Simulation summary

Task: estimate the r2SCAN result for tetragonal La2YSi2 (P4/mbm).
Answer: (ρλ)_max (worst transport axis) 39.6 ×10⁻¹⁶ Ω m² and spin polarization P of the electric current 21 %